Simulation summary

At the r2SCAN+U level, rhombohedral MoV3O6 (space group R3) shows a shear modulus of 62 GPa and a Young's modulus of 170 GPa.